Simulation summary

## wurtzite AlN with 16.7% Li and 16.7% V on the cation sublattice, fully relaxed, single Al32Li8V8N48 SQS
GGA-PBEsol results
remark: the same calculation in HSE06 missed its lab check; only r2SCAN+rVV10 found the lowest electronic state
calculated band gap (counting any defect levels): 0.02 eV

## wurtzite GaN with 8.33% Ca and 8.33% Ti on the cation sublattice, fully relaxed, single Ga40Ca4Ti4N48 SQS
r²SCAN results
remark: not checked against measurements
lattice constant a: 3.246 Å
lattice constant c: 5.216 Å

## bare TiN(100), aniline adsorbed, 1.16 nm² cell
rev-vdW-DF2//r2SCAN+rVV10 results
remark: not checked against measurements
molecular adsorption energy (negative if bound): -1.16 eV

## gaseous Ir(Me-amd)(C2H4)2, name: (N,N'-dimethylacetamidinato)bis(ethylene)iridium
ωB97M-V//ωB97X-D3(BJ) results
Ir 5d share of the extra electron's orbital in the relaxed anion: 63 %
N 2p share of the extra electron's orbital in the relaxed anion: 13 %
Ir 6s share of the extra electron's orbital in the relaxed anion: 8 %
N 2s share of the extra electron's orbital in the relaxed anion: 5 %
C 2p share of the extra electron's orbital in the relaxed anion: 5 %
share of the extra electron's orbital in the relaxed anion that lies outside the free atoms' occupied shells: 4 %

## bare Cu(111) surface, bis(ethylcyclopentadienyl)ruthenium adsorbed, 10 Pa gas pressure, 0.88 nm² cell
transition-state theory on rev-vdW-DF2//r2SCAN+rVV10 results
remark: this method missed its lab check on desorption
log10 of the equilibrium fractional coverage by the intact molecule, ignoring reactions (250 °C): -4.6

## decomposition of adsorbed W(C2H5)F3 to adsorbed WF3 and adsorbed C2H5 on the W(110) surface
harmonic transition-state theory on optB88-vdW//rev-vdW-DF2 results
remark: the same calculation in rev-vdW-DF2 missed its lab check on barriers
log10 of the forward rate constant in s⁻¹ (200 °C): 7.6
log10 of the forward rate constant in s⁻¹ (300 °C): 8.6
log10 of the forward rate constant in s⁻¹ (400 °C): 9.3
log10 of the backward rate constant in s⁻¹ (300 °C, per site at unit coverages): 5.3

## amorphous mixed oxide of indium, gallium and zinc in the atomic proportions 2:3:1, O atom (bonded to 1 In and 2 Ga at 1.83 to 2.15 Å), quenched, defect-free, sample ID 1
LAK on r2SCAN geometries results
remark: such values missed their lab check; a learned potential made the glass
quadrupole coupling C_Q of ¹⁷O: 4.99 MHz

## a single Ru adatom at a B step (with a triangular microfacet) of Ru(0001)
r2SCAN+rVV10 results
remark: this method missed its lab check on metal adatoms; the program warned about an electronic state; functionals disagree on its spin; the slab's magnetism may be an artefact
adsorption energy at the step's foot, from the free atom (negative if bound): -5.861 eV